Computed values

O* on a-HfO$_2$, OH density 6.7 nm⁻², at an adsorbate coverage of 0.84 per square nanometre by RPA@PBEsol//r2SCAN+rVV10 (remark: not checked against measurements; one small patch, and a learned potential made the glass; a bond of the surface opens) → adsorption energy E$_{ads}$ (negative = exothermic) -2.20 eV
CH3NCH2 adsorbed on Al/Sc-terminated Al3Sc(111) by RPBE//rev-vdW-DF2 (remark: the same calculation in rev-vdW-DF2 missed its lab check) → E$_{ads}$ (negative if bound) -1.06 eV, E$_{form}$ (ref. CH$_4$(g), NH$_3$(g), H$_2$(g)) 2.26 eV
SiH$_4$ on a hydroxylated hexagonal La$_2$O$_3$(0001) slab with 10.0 surface OH per nm², molecular adsorption, coverage 0.83 nm⁻² by rev-vdW-DF2//r2SCAN+rVV10 (remark: not checked against measurements; one of several forms of this termination; the surface is metastable, as it has a lower form) → adsorption energy E$_{ads}$ (negative = exothermic) -0.25 eV
β-Si$_3$N$_4$(0001) surface bearing 6.0 NH$_2$ and 6.0 NH per nm², with adsorbed WF$_6$, molecular adsorption, coverage 0.67 nm⁻² by HSE06-D3//r2SCAN+rVV10 (remark: not checked against measurements) → adsorption energy E$_{ads}$ (negative = exothermic) -1.05 eV
CO$_2$ adsorbed on Ni-terminated δ-Ni$_2$Si(100) (axes b < a < c) by RPBE//rev-vdW-DF2 (remark: the same calculation in rev-vdW-DF2 missed its lab check) → E$_{ads}$ (negative if bound) 0.21 eV, E$_{form}$ (ref. H$_2$O(g), CH$_4$(g), H$_2$(g)) 2.23 eV
CH2CCHCCH adsorbed on Al/Co-terminated CoAl(110) by rev-vdW-DF2 (remark: this method missed its lab check) → E$_{ads}$ (negative if bound) -4.42 eV, formation energy w.r.t. CH$_4$(g) + H$_2$(g) 4.94 eV
H$_2$S/H:4H-SiC(0001), with each top-layer Si bonded to a single H, molecular adsorption, coverage 1.02 nm⁻² by ωB97M-V//r2SCAN+rVV10 (remark: not checked against measurements) → adsorption energy E$_{ads}$ (negative = exothermic) -0.14 eV
H2 adsorbed on Rh(111) precovered with 1.3 (Cp) per nm², 1.57 nm² cell by optB88-vdW//rev-vdW-DF2 (remark: the same calculation in rev-vdW-DF2 missed its lab check on clean surfaces; it may split as it lands) → E$_{ads}$ (negative if bound) -0.33 eV
Ga(NMe2)3 adsorbed on amorphous InGaZnO4 with 6.9 OH per nm², molecular adsorption, coverage 0.86 nm⁻² by RPBE-D3//r2SCAN+rVV10 (remark: not checked against measurements; one small patch, and a learned potential made the glass; counts from the monomer, though the vapour can be largely dimers; the surface is metastable, as it has a lower form; a bond of the surface opens) → adsorption energy E$_{ads}$ (negative = exothermic) -2.67 eV
MoBr$_4$ on Si-terminated tetragonal MoSi$_2$(112) by RPBE//rev-vdW-DF2 (remark: the same calculation in rev-vdW-DF2 missed its lab check) → E$_{ads}$ (negative if bound) -1.37 eV, formation energy referenced to solid Mo and gas-phase HBr and H$_2$ -2.41 eV
acetic acid adsorbed on dried amorphous SiO2, with strained, exposed Si and 1.4 free OH per nm², molecular adsorption, coverage 0.69 nm⁻² by HSE06-D3//r2SCAN+rVV10 (remark: the same calculation in r2SCAN+rVV10 missed its lab check; one small patch, and a learned potential made the glass; the surface is metastable, as it has a lower form; at best metastable, as a reacted form is lower in r2SCAN+rVV10) → adsorption energy E$_{ads}$ (negative = exothermic) -1.46 eV
Co(0001) with adsorbed N(CH$_3$)$_3$ by rev-vdW-DF2 (remark: this method missed its lab check) → E$_{ads}$ (negative if bound) -1.01 eV, E$_{form}$ (ref. CH$_4$(g), NH$_3$(g), H$_2$(g)) 1.61 eV